First-principles data

amorphous SiO₂ surface with Si-CH₃ species at an areal density of 4.1 nm⁻², surface Si atom (bonded to 3 O, and to O of the adsorbate; 1.5 Å below the adsorbate-free surface's top heavy atom) beside reacted O3 (split into CH3O (with CH3 from the slab, with no bond to the surface) and O2 (on C and Si)), at a coverage of 0.69/nm² by HSE06 ΔSCF on r2SCAN+rVV10 geometries (remark: its lab check passed, but had no case like this; one small patch, and a learned potential made the glass; other products may be lower) => BE(Si 2p3/2) relative to E_vac of the surface prior to adsorption (single-line experimental calibration) 107.99 eV, ΔEB(Si 2p3/2) relative to the substrate line -0.11 eV
TaSi₂ (space group P6₂22, no. 180), manganese-on-tantalum substitution, chemical-potential range limited by precipitation of the pure elements or by vacancies forming spontaneously, without other compounds as competing phases by PBEsol on r2SCAN geometries (remark: not checked against measurements) => solution energy of Mn under Ta-rich conditions, relative to bulk Mn 1.28 eV, solution energy of Mn under Si-rich conditions, relative to bulk Mn -0.47 eV
clean Si(001)-2×1, neutral Al atom on Si's site, 2.36 nm² cell by RPBE//r2SCAN+rVV10 (remark: r2SCAN+rVV10 missed its lab check; includes a rearrangement of the surface; may include the trapping of the dopant's carrier) => ΔE(9→3) under a dimer row, negative when favorable -0.71 eV, ΔE(9→4) under a dimer row, negative when favorable -0.29 eV
β-Ga₂O₃ (space group C2/m, no. 12), carbon-on-oxygen substitution, charge +1, spin 1/2, on the O site with 3 Ga at a mean 1.87 Å, about Cs symmetry, nucleus: Ga with 3 O at 1.83 to 1.91 Å and 1 C at 1.97 Å, 1.97 Å from the atom with the most spin, mean of 2 alike by PBEsol on HSE06 geometries (remark: this charge is never the stable one; the isotropic part lacks core polarization) => isotropic hyperfine parameter a(⁶⁹Ga) -9.52 MHz, dipolar hyperfine coupling T(⁶⁹Ga) (A∥ = A_iso + 2T) 9.60 MHz